K2Mg2PAs [P4mm]
functional: DFT-PBEsol
bulk modulus: 31 GPa

rhombohedral LaRhH6 [No. 166]
functional: DFT-r2SCAN
elastic-constant Debye temperature TD: 447.3 K

tetragonal MoSi2C3 [No. 119]
functional: DFT-PBEsol
ρλ perpendicular to the c-axis: 10.84 10⁻¹⁶ Ω m²
product of resistivity and electron mean free path along the c direction: 24.19 10⁻¹⁶ Ω m²
polycrystalline Poisson's ratio ν (Hill average): 0.329
polycrystalline longitudinal sound velocity: 8.449 km s⁻¹
transverse acoustic velocity vT in polycrystalline form: 4.266 km s⁻¹
elastic-constant Debye temperature TD: 637.0 K

orthorhombic BaSr3Co2Pd2N2 [No. 69], +1% (010) biaxial strain
functional: DFT-r2SCAN
electronic DOS in a window of about ±0.2 eV centered on the Fermi energy: 0.408 states/eV per atom
strain energy: 2.540 meV/atom
average in-plane stress (σxx + σyy)/2 (tensile > 0): 1.915 GPa

cubic NaAgSe [No. 216]
functional: DFT-PBEsol
calculated Eg: 0.00 eV

orthorhombic RuAgO3 [No. 47]
functional: MACE-MPA-0 (machine-learned potential)
formation enthalpy: -0.79 eV/atom

cubic K2SBr6 [No. 225]
functional: B3PW91
calculated direct gap Eg,dir: 3.057 eV

monoclinic Mo3WO12 [No. 8], +1.2% (001) biaxial strain
functional: DFT-r2SCAN
remark: without LO-TO splitting
ω_max(Γ): 1021 cm-1

orthorhombic Y4P3Sb [No. 65]
functional: DFT-HSE06
volume: 24.4 Å3/atom

MgZnO2 [R-3m]
functional: RPA@r2SCAN
energy relative to the P-6m2 phase: -12.74 meV/atom

BaAu2TiTe4 [I222]
functional: r2SCAN+SOC
volume: 33.9 Å3/atom

tetragonal Al5P2AsN2 [No. 119]
functional: HISS
calculated direct gap Eg,dir: 2.829 eV
directional harmonic mean hole mass ⟨1/mh*⟩⁻¹: 0.443 mₑ
isotropic shear modulus μ (Hill approximation): 71.23 GPa
Young's modulus E in the Hill approximation: 180.0 GPa
elastic tensor component C11: 234.9 GPa
elastic tensor component C12: 74.63 GPa

orthorhombic Ti5Ir [No. 65]
functional: SevenNet-l3i5 (machine-learned potential)
bulk modulus: 122 GPa

tetragonal RhIr2 [No. 139], constrained to the RhCu2 lattice
functional: DFT-r2SCAN
phonon-limited basal-plane resistivity at 300 K: 2.995 μΩ·cm
phonon resistivity ρph parallel to c at T = 300 K: 3.828 μΩ·cm
electron-phonon coupling constant λ: 0.324
conduction-electron mean free path at 300 K: 12.57 nm

orthorhombic MgNiO2 [No. 47], ε_[001] = -4.5%, uniaxial
functional: PBEsol+U
net magnetization: 0.00 μB/atom

monoclinic ZrVC [No. 12]
functional: DFT-HSE06
formation enthalpy: -0.63 eV/atom